rhombohedral BaCdPH [R-3m] | r2SCAN | electrons per atom (filled shells, H 1s) 1.6 | band centre from the valence band top (filled shells, H 1s) -3.33 eV
rhombohedral BaBiF₆ [R-3m] | r2SCAN | electrons per atom (filled shells, Ba 5p) 6.0 | band centre from the valence band top (filled shells, Ba 5p) -10.66 eV | electrons per atom (filled shells, Bi 6s) 1.5 | band centre from the valence band top (filled shells, Bi 6s) -8.14 eV | electrons per atom (filled shells, Bi 6p) 0.9 | band centre from the valence band top (filled shells, Bi 6p) -5.04 eV
monoclinic YAg₂SbS₄ [P2/m] | r2SCAN | electrons per atom (filled shells, Ag 4d) 9.9 | band centre from the valence band top (filled shells, Ag 4d) -3.70 eV | electrons per atom (filled shells, Y 4d) 1.8 | electrons per atom (filled shells, Sb 5s) 1.9 | band centre from the valence band top (filled shells, Sb 5s) -8.63 eV | electrons per atom (filled shells, Sb 5p) 2.3
triclinic SbOF₃ [P-1] | r2SCAN+rVV10 | electrons per atom (filled shells, F 2p) 5.5 | band centre from the valence band top (filled shells, F 2p) -2.56 eV